Calculations on Li2CrVO4 [No. 12] with r2SCAN+U yield an RMS atomic displacement (V, a axis, 298 K) of 0.065 angstrom, an rms displacement u_rms of V along [010] at T = 298 K of 0.055 angstrom, a root mean square atomic displacement (V, ∥ c, 298 K) of 0.056 angstrom, an RMS atomic displacement (O, a axis, 298 K) of 0.070 angstrom, an rms displacement u_rms of O along [010] at T = 298 K of 0.067 angstrom and a root mean square atomic displacement (O, ∥ c, 298 K) of 0.070 angstrom.

Calculations on BiO(NO3) (bismuthyl nitrate) [No. 54] with r2SCAN+rVV10 yield an RMS atomic displacement (O, a axis, 298 K) of 0.141 angstrom, an rms displacement u_rms of O along [010] at T = 298 K of 0.139 angstrom and a root mean square atomic displacement (O, ∥ c, 298 K) of 0.144 angstrom.

Calculations on SrMnIrO6 [No. 149] with r2SCAN+U yield a root mean square atomic displacement (Sr, ∥ c, 298 K) of 0.075 angstrom, a root mean square atomic displacement (Sr, ⊥ c, 298 K) of 0.095 angstrom, a root mean square atomic displacement (Mn, ∥ c, 298 K) of 0.080 angstrom, a root mean square atomic displacement (Mn, ⊥ c, 298 K) of 0.064 angstrom, a root mean square atomic displacement (Ir, ∥ c, 298 K) of 0.076 angstrom and a root mean square atomic displacement (Ir, ⊥ c, 298 K) of 0.060 angstrom.

With r2SCAN+rVV10, we obtain for Ba2Se3S [P1] an RMS atomic displacement (S, a axis, 298 K) of 0.141 angstrom, an rms displacement u_rms of S along [010] at T = 298 K of 0.129 angstrom and a root mean square atomic displacement (S, ∥ c, 298 K) of 0.137 angstrom.

With r2SCAN, we obtain for Ca2Mg5Si8O22F2 [C2/m] an RMS atomic displacement (Si, a axis, 298 K) of 0.064 angstrom, an rms displacement u_rms of Si along [010] at T = 298 K of 0.064 angstrom, a root mean square atomic displacement (Si, ∥ c, 298 K) of 0.060 angstrom, an RMS atomic displacement (O, a axis, 298 K) of 0.077 angstrom, an rms displacement u_rms of O along [010] at T = 298 K of 0.081 angstrom and a root mean square atomic displacement (O, ∥ c, 298 K) of 0.079 angstrom.

Calculations on Cu2ZnGeTe4 [I-42m] with r2SCAN+rVV10 yield a root mean square atomic displacement (Cu, ∥ c, 298 K) of 0.129 angstrom, a root mean square atomic displacement (Cu, ⊥ c, 298 K) of 0.124 angstrom, a root mean square atomic displacement (Zn, ∥ c, 298 K) of 0.123 angstrom, a root mean square atomic displacement (Zn, ⊥ c, 298 K) of 0.121 angstrom, a root mean square atomic displacement (Ge, ∥ c, 298 K) of 0.099 angstrom and a root mean square atomic displacement (Ge, ⊥ c, 298 K) of 0.101 angstrom.

Calculations on Cd2BeO3 [No. 36] with r2SCAN yield an RMS atomic displacement (Cd, a axis, 298 K) of 0.093 angstrom, an rms displacement u_rms of Cd along [010] at T = 298 K of 0.095 angstrom, a root mean square atomic displacement (Cd, ∥ c, 298 K) of 0.103 angstrom, an RMS atomic displacement (Be, a axis, 298 K) of 0.088 angstrom, an rms displacement u_rms of Be along [010] at T = 298 K of 0.080 angstrom and a root mean square atomic displacement (Be, ∥ c, 298 K) of 0.079 angstrom.

With r2SCAN, we obtain for NaBa3NbO6 [No. 167] a root mean square atomic displacement (O, ∥ c, 298 K) of 0.090 angstrom and a root mean square atomic displacement (O, ⊥ c, 298 K) of 0.099 angstrom.